{"formula": "the reaction Ru(tmm)(CO)3* → Ru(CO)3* + tmm* on Ru(10-15) precovered with 2.4 tmm per nm²", "case": "1.69 nm² cell, tmm: trimethylenemethane", "xc": "harmonic transition-state theory on RPBE//rev-vdW-DF2", "remark": "the barrier may be far too high, as the path may not begin at the reactant's lowest pose; may be too fast, as any rise to the separated fragments isn't counted", "common logarithm of the reaction probability per surface collision from the gas phase at 300 °C, layer blocking not included": -19.2}